Calculated properties

According to DFT-r2SCAN, C1 O4 Tl4 (space group P2₁/m, #11) has an average volume per atom of 20.6 Å^3/atom. According to DFT-r2SCAN, Fe1 Sc1 (space group P6/mmm, #191) has a calculated band gap of 0.00 eV. At the r2SCAN+rVV10 level, the (121) surface plane of ordered Hg₀.₅Cd₀.₅O (space group Pnnm, #58) shows a surface energy of 0.85 J/m2. At the DFT-r2SCAN level, Ba10 Ni5 O17 (space group Immm, #71) shows an elastic modulus of 111 GPa. According to r2SCAN+U, Eu1 O4 Pr1 Ti1 (space group P2₁/c, #14) has a calculated density of 6.91 g/cm^3, an energy above the convex hull of competing phases of 38 meV atom⁻¹ and an electronic DOS g(EF) of 0.24 per eV per atom. According to DFT-r2SCAN, Hf1 N4 Zn4 (space group R3̄m, #166) has a total magnetic moment per atom of 0.00 μB/atom. According to DFT-r2SCAN, Ca2RhSi (space group Pmc21) has an enthalpy of formation of -0.69 eV per atom. At the r2SCAN+rVV10 level, Bi5 La1 Mn2 Sn1 (space group P4/mmm, #123) shows a max. atomic moment of 3.79 Bohr magnetons, a μ0M of 0.00 T, an absolute value of the spin polarization at EF of 0.00 % and an energetic preference for ferromagnetism over the lowest-lying alternative ordering of -211 meV per magnetic atom. At the DFT-r2SCAN level, LuOsPd (space group P3m1) shows an average volume per atom of 17.6 Å^3/atom. According to r2SCAN+DMFT at 600 K with a fixed double counting, L10 FePt (space group P4/mmm) (double counting: fixed, kelvin: 600) has a DMFT magnetic-ion character of the band-edge states (lesser of the two edge values, 0 if there is no gap or a broad band defines it) of 0.00 %. At the DFT-r2SCAN level, Cs1 F40 In6 N2 O4 Rb1 Sc6 (space group Pm, #6) shows a calculated band gap of 3.33 eV. At the DFT-r2SCAN level, Ca1 La3 Mg5 (space group P4/nmm, #129) shows an enthalpy of formation of -0.12 eV per atom. At the DFT-r2SCAN level, MgInZrN3 (space group Pm) shows a total magnetic moment per atom of 0.00 μB/atom. At the r2SCAN+rVV10 level, Gd2 O5 Sn1 (space group P2₁/c, #14) shows an enthalpy of formation of -3.11 eV per atom. At the DFT-r2SCAN level, B3 Mn1 Re3 Tc3 (space group P6₃mc, #186) shows a wavenumber of the lowest optical phonon at the Γ point of 118 cm^-1 and a maximum zone-center phonon frequency without the nonanalytic correction of 676 cm^-1. According to r2SCAN+U, Bi1 Fe2 O6 Sb1 (space group R3, #146) has a total magnetic moment per atom of 0.00 μB/atom. At the DFT-r2SCAN level, Sc1 Si3 Y3 (space group Pnma, #62) (remark: the magnetic order is undecided) shows a max. atomic moment of 0.27 Bohr magnetons, a μ0M of 0.09 T and an absolute value of the spin polarization at EF of 32 %. According to DFT-r2SCAN, H2 Hf2 Mg1 N6 Ta2 (space group R3̄m, #166) has a total magnetic moment per atom of 0.00 μB/atom. According to DFT-r2SCAN, Mg1 Ru1 (space group P6₃/mmc, #194) (remark: the magnetic order is undecided) has a total magnetic moment per atom of 0.00 μB/atom. At the r2SCAN+U level, Li1 Mo2 O4 (space group Cc, #9) shows a max. atomic moment of 1.68 Bohr magnetons, a μ0M of 0.00 T and an energetic preference for ferromagnetism over the lowest-lying alternative ordering of -104 meV per magnetic atom. At the DFT-r2SCAN level, In3O4 (space group P1) shows an average volume per atom of 13.9 Å^3/atom. According to DFT-r2SCAN, Al1 Ge3 N5 (space group P2₁, #4) has an average volume per atom of 12.2 Å^3/atom. According to r2SCAN+rVV10, Ag4 As3 Zr1 (space group P2₁/m, #11) has a calculated density of 8.44 g/cm^3, an energy above the convex hull of competing phases of 61 meV atom⁻¹, an E_coh per atom of 3.79 eV per atom and an electronic DOS g(EF) of 0.28 per eV per atom. At the DFT-r2SCAN level, Pt3 Sn2 Zn5 (space group P6₃/mmc, #194) shows a calculated density of 11.28 g/cm^3, an energy above the convex hull of competing phases of 41 meV atom⁻¹, an E_coh per atom of 3.54 eV per atom and an electronic DOS g(EF) of 0.24 per eV per atom.